{"formula": "HfBi", "sg": "Pmmn", "xc": "r²SCAN+rVV10", "unscreened plasma frequency [eV]": 4.70, "root mean square (RMS) electron velocity on the Fermi surface [×10⁵ m/s]": 7.77, "product of electrical resistivity ρ and carrier mean free path λ [×10⁻¹⁶ Ω m²]": 17.7, "lowest plasma frequency ω_p [eV]": 2.17, "Drude plasma energy (maximum over directions) [eV]": 6.94, "product of bulk resistivity and mean free path (ρ_0λ) along the optimal axis [×10⁻¹⁶ Ω m²]": 8.55}
{"formula": "NaTlI2", "sg": "R-3m", "xc": "r²SCAN+rVV10 shifted to the HSE06 gap", "direct absorption onset at α = 1 μm⁻¹ [eV]": 3.73, "computed absorption onset energy minus bandgap [eV]": 0.44, "direct absorption onset at α = 10 μm⁻¹ [eV]": 4.24, "direct absorption coefficient at 589 nm [per μm]": 0.00, "ideal PCE at 0.5 μm absorber thickness (direct transitions only) [%]": 0.7}